DFT results

Crystal	Case	Method	Remark	Lower limit of log10 of the uptake rate on oxidised TiN over that on SiO2 at 350 °C	Upper bound of the log10 uptake-rate ratio of oxidised TiN to SiO2 at 350 °C
TiN(111) bearing a full monolayer of O on the next N sites, one third of them capped with H, vs. amorphous SiO2 at 4.1 OH/nm²	initial uptake of tricarbonyl(trimethylenemethane)ruthenium after the inhibitor butylphosphonic acid (100 Pa; a layer with a one-molecule gap in each cell wherever it stays), p_precursor = 10 Pa	transition-state theory on r2SCAN+rVV10 (no better than guessing on published processes)	this method missed its lab check on sticking probabilities; first steps on ideal surfaces, not a film's selectivity; one patch of a glass that a learned potential made; the limits are for a further step that takes 1 s or no time; the reference surface relaxed to a lower form; the slab has a lower form; this approach missed its lab check on selectivity; uptake on SiO2 may be too high; uptake on oxidised TiN is rough	1.2	2.8